Simulation summary

tetragonal Cu2WTe4 (No. 121), neutral Cu vacancy defect (Vac_Cu) by r2SCAN+rVV10 -> M_tot(with vacancy) − M_tot(pristine) 0.00 μ_B
MgAl2O4 spinel (No. 227), neutral O vacancy defect (Vac_O) by DFT-r2SCAN -> M_tot(with vacancy) − M_tot(pristine) 0.00 μ_B